With LDA, we obtain for the V-Pt compound VPt₅ [P4/mmm, No. 123] (remark: doubtful: it includes the strain energy of another functional's geometry) a formation energy of -0.28 eV per atom. Calculations on the W-Ru-Pt compound W₂Ru₇Pt [P3m1, No. 156] with BLYP yield a density of states within about 0.2 eV of the Fermi level of 0.879 states/eV per atom. Calculations on CoSi₄O₁₀ [P4/ncc, No. 130] with DD-r²SCANH yield a net magnetic moment of 0.20 μB per atom. Calculations on C₁₂H₁₂Br₂Cl₂CuN₂ [P-1, No. 2] (-1.5% biaxial strain parallel to (001)) with HSE06+D3 yield a longest distance from H to its first shell of neighbours of 1.093 Å. When unstrained V2Ir (phase not stated) is measured, the band gap is 0 eV (a metal, no gap). Calculations on V2Ir [Fd-3m] (on the lattice of Cr2Ir) with r2SCAN yield a theoretical band gap of 0.00 eV. Calculations on C8H20Cu2I2N4S4 [P-1] (at 1 GPa) with DD-RSH-CAM (remark: doubtful: the cell may not be fully relaxed) yield a theoretical smallest direct gap of 4.711 eV. Calculations on Pb₇S₃SeTe₃ [R3m, No. 160] with SevenNet-0 (machine-learned potential) yield a shear modulus (Hill average) of 19.27 GPa, a Young's modulus (Hill average) of 50.07 GPa, an elastic constant C11 of 64.03 GPa, an elastic constant C12 of 24.94 GPa, an elastic constant C13 of 34.49 GPa and an elastic constant C33 of 58.56 GPa. With LC-ωPBE, we obtain for Ba₂GeSe₄ [P2₁/m, No. 11] a theoretical smallest direct gap of 7.230 eV.